Computed values

According to GGA-PBE, trigonal HfZrSnO6 [P3m1] (at 5 GPa) has a CBM effective mass of 0.72 m_e.
According to vdW-DF2, InGa3O6 [Cm] has a CBM effective mass of 0.17 m_e.
According to r2SCAN+SOC, Hf3Si2 [P63/mmc] (remark: doubtful: it includes the strain energy of another functional's geometry) has an E$_f$ of -0.14 eV per atom.
According to GGA-PBEsol, PbMg$_4$SeTe$_4$ [R3m] has a theoretical direct gap E$_g$,dir of 1.595 eV.
At the GGA-PBE level, MoCo2 [Fd-3m] shows a cell volume per atom of 12.1 Å3/atom.
According to r²SCAN, W$_2$CSi [R$\bar{3}$m] has a near-Fermi-level density of states (DOS, window half-width ≈ 0.2 eV) of 0.493 states/eV per atom and a mean carrier speed at the Fermi energy of 5.256 10⁵ m/s.
At the GGA-PBEsol level, Mg$_2$GeSiN$_4$ [Pc] (-0.8% strain applied along the [100] axis) shows a cell volume per atom of 11.2 Å3/atom.
At the PET-MAD-S 1.6 (machine-learned potential) level, BaHfGeCl [R3m] shows a cell volume per atom of 26.7 Å3/atom.
At the HSE level, SiGe [Pmna] (-2% biaxial strain in the (001) plane) shows a theoretical direct gap E$_g$,dir of 1.257 eV.
At the Stillinger-Weber (force field) level, an isolated sheet of WMoSe$_4$ shows an average two-dimensional elastic modulus E$_{2D}$ of 114.2 N/m.
According to GGA-PBE, PtNi4 [R-3m] has a lattice parameter a of 2.614 angstrom, a c of 30.84 angstrom, a crystal density of 11.74 g cm⁻³, a ⟨d$_{NN}$⟩ of 2.498 angstrom, a shortest Pt–neighbor distance in the first coordination shell of 2.614 angstrom and a longest Pt–X distance (X = first-shell neighbor) of 2.668 angstrom.
At the PET-OMAD-S (machine-learned potential) level, CdAgPO$_4$ [Cmcm] ((001) in-plane biaxial strain of -1%) shows a cell volume per atom of 12.3 Å3/atom.
At the r²SCAN level, Zr4SiO10 [R-3m] shows a hole effective mass (harmonic mean over directions) of 8.316 m_e.
At the r²SCAN level, ScGaO$_3$ [R32] shows an elastic constant C$_{33}$ of 307.5 GPa, an elastic constant C$_{44}$ of 83.28 GPa, an isotropic Poisson ratio (VRH) of 0.311, a longitudinal wave velocity of the polycrystalline aggregate of 8.061 km s⁻¹, a polycrystalline transverse sound velocity of 4.218 km s⁻¹ and a Debye temperature from elastic wave velocities of 638.2 K.
At the GGA-PBE level, WSb [P-6m2] (at 10 GPa) shows a near-Fermi-level density of states (DOS, window half-width ≈ 0.2 eV) of 0.858 states/eV per atom and a mean carrier speed at the Fermi energy of 5.331 10⁵ m/s.
At the r²SCAN level, Si2CGe [P-4m2] (+2% uniaxial strain along [110]) shows a theoretical band gap E$_g$ of 0.00 eV.